With r²SCAN+rVV10 with HSE06 band edges, we obtain for rhombohedral Sb2Te3(0001) covered by fluorite CaF2(111), coincidence cell 2 a VBO (CaF2 − Sb2Te3) of -5.01 eV and a CBO (CaF2 − Sb2Te3) of 4.27 eV.

Calculations on tetragonal AlInAs2(100) [zincblende (110)] covered by cubic InP(110) with r²SCAN+rVV10 with HSE06 band edges yield a VBO (InP − AlInAs2) of -0.263 eV and a CBO (InP − AlInAs2) of -0.279 eV.

With r²SCAN+rVV10 with HSE06 band edges, we obtain for rhombohedral Ca2AsI(0001) covered by hexagonal Al5C3N(0001) a VBO (Al5C3N − Ca2AsI) of 0.455 eV and a CBO (Al5C3N − Ca2AsI) of 0.652 eV.

With r²SCAN+rVV10 with HSE06 band edges, we obtain for monoclinic As2Se3(010) covered by monoclinic HfO2(10-1) a VBO (HfO2 − As2Se3) of -2.33 eV and a CBO (HfO2 − As2Se3) of 1.37 eV.